* NbMoN2 (space group P-3m1): SCAN volume per atom 10.3 Å^3/atom
* HfZrSe4 (space group I4_1/a): PET-OMAD-S (machine-learned potential) formation enthalpy -1.07 eV/atom